{"compound": "zirconium ruthenium oxide (ZrRuO4)", "space_group": "I41md", "method": "hybrid DFT (HSE06)", "calculated smallest direct band-gap energy Eg,dir [eV]": 1.79, "ρ [g cm⁻³]": 6.09, "decomposition energy ΔEd (compound minus competing phases) [meV per atom]": 103}
{"compound": "B4AsP3", "space_group": "P-43m", "method": "r2SCAN+rVV10", "G [GPa]": 164, "E-modulus [GPa]": 369}
{"compound": "molybdenum germanide (Mo3Ge2)", "space_group": "I-42m", "system": "spin polarisation off", "method": "DFT (r2SCAN)", "enthalpy of formation [eV/atom]": -0.05}
{"compound": "titanium vanadium iron nitride (Ti6VFe5N2)", "space_group": "R-3m", "system": "(10-14) facet", "method": "DFT (r2SCAN)", "specific surface energy [J/m2]": 2.53}